Calculated properties

rev-vdW-DF2 run on NbBr3 adsorbed on the Si-terminated NbSi2(10-12) surface (remark: this method missed its lab check; the surface itself rearranges) finished: binding energy to the surface (negative if bound) = -4.63 eV, formation energy, ΔE_form, using solid Nb, HBr gas and H2 gas as references = -4.96 eV
LAK run on Cu3AsS4 (P-43m), crystal structure from r2SCAN finished: ⟨vF⟩ = 3.62 ×10⁵ m/s
rev-vdW-DF2 run on reaction SiBr3I* → SiBr3* + I* on Si-terminated ZrSi2(021) (axes c < a < b) (remark: the saddle is mainly another motion than the bond's breaking) finished: Si-I separation at the saddle point for the dissociating bond = 2.67 Å, ν_imag of the transition state (magnitude, slab frozen) = 5 1/cm, q_ads(TS), net Bader charge = -0.29 e, ZPE correction to Ea,fwd = -0.01 eV
ωB97M-V//ωB97X-D3(BJ) run on gaseous MoCp(allyl)(CO)⁻, anion of: (allyl)(carbonyl)(cyclopentadienyl)molybdenum finished: spin multiplicity of the ground state = 2
PBEsol ΔSCF on r2SCAN geometries run on Pt/a-HfO2/Pt junction with (111)-oriented electrodes, Hf atom (bonded to 7 O at 2.06 to 2.76 Å; 4.0 Å into the amorphous HfO2 from the electrode's outer plane) in a stack (remark: atoms' shifts narrowly missed their lab check; one small model of the interface; the stack has a lower, rebuilt form; the shift's zero is unsure by a few tenths of an eV; the frozen core made Hf's shifts 21% too large in test molecules) finished: Hf 4f peak shift toward higher binding energy from the average position in a-HfO2 at 3 to 5.5 Å from the metal surface = 0.01 eV, Hf 4f binding energy shift due to initial-state effects, relative to the mean over Hf atoms in the amorphous HfO2 lying 3 to 5.5 Å from the metal = 0.06 eV, final-state term of ΔEB(Hf 4f) relative to the mean line 3–5.5 Å from the metal in a-HfO2 = -0.05 eV
r2SCAN+rVV10 run on monoclinic P21/c HfO2 with 6.25% cation-site La doping and 1.56% of O sites vacant for charge compensation, on a (001) polar-phase template at -1% epitaxial strain, in its own energetically favored orientation, one Hf30La2O63 quasirandom configuration finished: La effective coordination number = 6.0, average bond length of La = 2.349 Å, Hf effective coordination number = 6.6, average bond length of Hf = 2.117 Å, O effective coordination number = 3.3, average bond length of O = 2.122 Å
r2SCAN run on polar orthorhombic ZrO2 with Ti substituting for 3.12% of the cations, zero external stress, one special quasi-random Zr31TiO64 cell, domain-wall-free switching with interchange of the spacer and polar layers (remark: the same calculation in r2SCAN+rVV10 missed its lab check; another path to the same state is lower; real films switch at far lower fields) finished: intrinsic coercive field from the maximum slope of the switching path, forward = 12.1 MV/cm, Ec (intrinsic, max. path slope, backward) = 12.2 MV/cm
r2SCAN run on C substituting for Si at the coincidence interface of Si-terminated CoSi2(111) with β-Si3N4(0001), most stable site, one solute atom per 0.49 nm², matched at 4:1 surface cells, rotated by 0°, Si3N4 strained by -1.2% and -1.2% (remark: an idealized interface, with no sites tried inside the Si3N4) finished: d_min(C-Co) at the C solute = 1.93 Å, d_min(C-Si) at the C solute = 2.11 Å, Bader charge of the carbon solute = -1.41 e, Voronoi volume VV of solute C = 9.4 Å^3
PBE0-D3(BJ)/SMD//B3LYP-D4 run on aqueous cleavage of the Ge-S bond of Ge(OH)3-SGeH3 (a cluster model of sulfur-passivated germanium) by H3PO4, plus 3 explicit H2O, etchant conc. 1 M, proceeding associatively on a path other than the lowest found (remark: this method missed its lab check) finished: activation free energy at 25 °C (largest rise from the reactants or any earlier minimum) = 73.7 kJ/mol
DD-RSH-CAM run on ferroelectric LiNbO3 (R3c), interstitial As (remark: a lower state may be missing; the guest may have taken a host atom's site; this method missed its lab check on levels) finished: photoluminescence linewidth at room temperature for recombination of a valence-band hole with the defect in charge state +2 = 0.67 eV
LC-ωPBE-D3(BJ)/SMD//B3LYP-D4 run on Si–Cl bond-breaking reaction of Si(OH)3-Cl with water in the aqueous phase, 3 additional explicit water molecules, pure water, associative mechanism (remark: this method missed its lab check) finished: activation free energy at 25 °C (largest rise from the reactants or any earlier minimum) = 45.0 kJ/mol, log₁₀(k_TST/s⁻¹) per bond (pure H₂O, 25 °C) = 4.9
r2SCAN with semicore states run on a-InZnO (In:Zn = 1:1), 90 O atoms, quenched structure 2, no defects (remark: such values missed their lab check; a learned potential made the glass) finished: mean absolute ¹⁷O quadrupolar coupling constant C_Q over all sites = 2.66 MHz, magnitude of the ¹⁷O quadrupole coupling constant C_Q averaged over the 15 atoms with 3 metal nearest neighbors = 4.56 MHz, magnitude of the ¹⁷O quadrupole coupling constant C_Q averaged over the 75 atoms with 4 metal nearest neighbors = 2.28 MHz
PBE0-D3(BJ)/SMD//B3LYP-D4 run on wet-etch step in which acid hydrolysis with H3O⁺(aq) breaks the B-O bond of B(OH)2-OSi(OH)3 (model cluster for borosilicate glass), no further explicit waters, etchant at 1 mol/L, associative path (remark: this method missed its lab check; the change with temperature is unreliable; with so few waters the separated reactants lie too high, so the etchant seems too reactive) finished: log10 of the pseudo-first-order Eyring rate constant per bond in s⁻¹ at 80 °C and 1 mol/L etchant = -0.1, log10 of the pseudo-first-order Eyring rate constant per bond in s⁻¹ at 160 °C and 1 mol/L etchant = 2.3
ωB97M-V//r2SCAN+rVV10 run on octafluorocyclobutane adsorbed on fluorinated monoclinic HfO2(001), with 7.6 bridging F per nm², coverage 0.95 per nm², intact (remark: not checked against measurements; one of several forms of this termination; the surface is metastable, as it has a lower form) finished: ΔE_ads (negative means binding) = -0.62 eV
r2SCAN run on Zr-doped β-Ga2O3 (C2/m, 2.5% of Ga sites substituted, 9.5×10²⁰ cm⁻³), ordered array of neutral impurities, 6 nearest-neighbor O, pure host's r2SCAN lattice, spin-orbit coupling neglected (remark: the same calculation in HSE06 missed its lab check) finished: m_opt,a of the pristine host under rigid-band electron doping to the same carrier concentration = 0.436 m_0, rigid-band electron optical mass along [010] of the dopant-free host at the same carrier concentration = 0.424 m_0, optical mass m*_opt normal to the ab plane (undoped host, rigid bands, same electron concentration) = 0.417 m_0
rev-vdW-DF2//r2SCAN+rVV10 run on adatom on Rh(111), reaction RhCl2(PMe3)* + PMe3(g) → RhCl2(PMe3)2* at the added Rh atom (originally bonded to 3 Rh), surface area of 1.55 nm² per cell (remark: not checked against measurements; a state may be metastable; its electronic state is in doubt; r2SCAN+rVV10's magnetism here may be an artefact) finished: ΔE_rxn for the ligand-uptake step = -1.73 eV
r2SCAN+rVV10+SOC run on P substituting for Te in free-standing monolayer 2H-MoTe2 (remark: such values missed their lab check) finished: trap level Et − Ev (1+/0) = -0.22 eV, trap depth Ec − Et (1+/0) = 1.26 eV, defect level ε(+1/0) with respect to the vacuum level = -5.17 eV, trap level Et − Ev (0/1−) = 0.42 eV, trap depth Ec − Et (0/1−) = 0.61 eV, defect level ε(0/-1) with respect to the vacuum level = -4.52 eV
HSE06 run on N dangling bond (backed by two Si) near the interface of Si2N2O on Si(001), 0.9 Å into the amorphous Si2N2O from interface 1, total charge 0, reaction: N-H → bare N + H in a nearby bond (remark: one path at one site in one model; the bonds that change differ from those named; not checked against measurements) finished: energy barrier from the initial state to the transition state = 2.61 eV
DD-PBE0 run on H interstitial in amorphous In-Ga-Zn-O (In:Ga:Zn = 2:3:1), N = 174 atoms, sample 4, EF − E_CBM = 0, with respect to ½H2 (remark: a learned potential made the glass; not checked against measurements; includes a lasting rearrangement of the glass) finished: E_form at the most stable site (OH beside 2 trapped e⁻, q = -1) = -0.37 eV
RPBE//rev-vdW-DF2 run on reaction cyclo[C(CH2CH3)CH2CHCHCHCH]* → PhEt* + H* on Ru(0001), PhEt: ethylbenzene finished: ETS − EIS, with the adsorbed reactant as initial state = 0.39 eV
r2SCAN-D4//PBE0-D3(BJ) run on gas-phase reaction YCp3(py) → YCp3 + pyridine, py: pyridine (remark: not checked against measurements) finished: bond dissociation enthalpy at 298 K = 71.5 kJ/mol
PBE0-D3(BJ)/SMD//B3LYP-D4 with 12 explicit outer waters run on ionization of [Ru(HO2)(H2O)5]²⁺ in water to H⁺ and the conjugate base [Ru(HO2)(OH)(H2O)4]⁺, ligand, in any protonation state: peroxide (remark: the same calculation in ωB97M-V/SMD missed its lab check; the method's mean absolute error on like measurements is 2.2 log units) finished: negative base-10 logarithm of the acid dissociation constant at 25 °C = 3.3
r2SCAN run on Zn (zinc) (P63/mmc), slip by 1/3[-1-123] on the (11-22) plane (remark: not checked against measurements) finished: unstable stacking fault energy γ_usf with in-plane relaxation also allowed = 531 mJ/m², fractional slip displacement at the energy maximum, with lateral as well as normal relaxation = 0.78
scalar-relativistic PBE0 run on isolated neutral V–Pd atom pair, zero of energy at infinitely separated atoms, lowest electronic state obtained (remark: not checked against measurements) finished: interaction energy ΔE_int at 2 Å = -1.480 eV